We ran HSE06 on r2SCAN geometries on a Ga atom (bonded to 4 O; 3.69 Å from the defect) at an O vacancy (charge +2; the missing O was bonded to 1 In and 2 Ga; nearest metals In at 2.5 Å, Ga at 2.6 Å, Ga at 2.8 Å, Zn at 3.3 Å and Zn at 3.3 Å) in underdense amorphous InGaZnO4 of density 4.75 g/cm³ (remark: such values missed their lab check; a learned potential made the glass; the sign means little, as η is near 1) and found that its ⁷¹Ga quadrupole coupling constant (C_Q) is 12.2 MHz.